Simulation summary

- V3Mo3Sb2 (R32): PET-OMat-S (machine-learned potential) B_0 193 GPa
- InB3N4 (P-43m), at 3 GPa: DFT (PBEsol) volume 7.9 Å^3/atom